Calculated properties

At the DFT-PBEsol level, RbTiTe<sub>2</sub> (No. 166) shows a computed band gap of 0.00 eV.
According to DFT-HSE06, Sr<sub>3</sub>GeO<sub>5</sub> (No. 130) has a computed band gap of 4.66 eV.
According to r2SCAN+rVV10, RbLi4AsI2 (No. 123) has a computed band gap of 2.07 eV.
At the DFT-HSE06 level, USc<sub>6</sub>C<sub>6</sub> (No. 148) shows a computed band gap of 0.72 eV.
According to DFT-HSE06, RhPd<sub>2</sub>Au<sub>3</sub>Be<sub>4</sub> (No. 38) has a computed band gap of 0.00 eV.
At the DFT-HSE06 level, Rb<sub>2</sub>ZnSe<sub>2</sub> (No. 72) shows a computed band gap of 3.16 eV.
According to DFT-HSE06, V<sub>6</sub>O<sub>7</sub> (No. 148) has a computed band gap of 1.08 eV.
In experiments on PbO2 (β, P42/mnm), the optical gap is 1.7 eV. At the DFT-HSE06 level, alpha-plumbic oxide (No. 60) shows a computed band gap of 0.20 eV.
At the DFT-r2SCAN level, W<sub>4</sub>B<sub>3</sub> (No. 12) shows a computed band gap of 0.00 eV.
At the DFT-HSE06 level, Ag2HgSiSe4 (I-4) shows a computed band gap of 1.33 eV.
At the DFT-HSE06 level, LuY<sub>3</sub>Ti<sub>4</sub>O<sub>14</sub> (No. 166) shows a computed band gap of 4.47 eV.
According to HSE06 with spin-orbit coupling, AgAu<sub>2</sub>NbTe<sub>4</sub> (No. 111) has a computed band gap of 1.37 eV.
At the DFT-r2SCAN level, Sc3Ru4Al12 (P63/mmc) shows a computed band gap of 0.00 eV.
At the DFT-HSE06 level, SrLaAlGeO<sub>6</sub> (No. 131) shows a computed band gap of 5.18 eV.
At the HSE06+D3 level, Ba<sub>3</sub>Cu(PF<sub>6</sub>)<sub>8</sub> (No. 38) shows a computed band gap of 3.88 eV.
At the DFT-HSE06 level, Tl4CdO3 (R-3m) shows a computed band gap of 1.25 eV.